Calculated properties

Calculations on Co₄Ca₂B₄ON (Cmmm) with PET-OMat-S (machine-learned potential) (remark: without LO-TO splitting) yield a highest optical phonon frequency at Γ of 1168 cm-1. Calculations on PdNb₂Si₂ (Immm) with HSE03 (remark: without LO-TO splitting) yield a highest optical phonon frequency at Γ of 493 cm-1. With PET-OMAD-S (machine-learned potential), we obtain for Al₃V₂ (C2/m) (under uniaxial strain of -2% in the [001] direction) (remark: without LO-TO splitting) a highest optical phonon frequency at Γ of 367 cm-1. Calculations on Rb2CAs2 (C2/m) with PET-OMat-S (machine-learned potential) (remark: without LO-TO splitting) yield a highest optical phonon frequency at Γ of 1094 cm-1. With DFT-PBEsol, we obtain for Cd₂Sn₂As₂BiSb (C2) (under uniaxial strain of +2.4% in the [100] direction) (remark: without LO-TO splitting) a highest optical phonon frequency at Γ of 198 cm-1. With DFT-HSE06, we obtain for Ta2PdSb3 (P-4m2) (remark: without LO-TO splitting) a highest optical phonon frequency at Γ of 201 cm-1. With DFT-PBEsol, we obtain for Al₂CuNiPt₂ (R3m) (shear strain of +6.75% between the [1-100] and [11-20] directions) (remark: without LO-TO splitting) a highest optical phonon frequency at Γ of 331 cm-1. Calculations on Ba2VO4 (I4/mmm) with MACE-MPA-0 (machine-learned potential) (remark: without LO-TO splitting) yield a highest optical phonon frequency at Γ of 457 cm-1.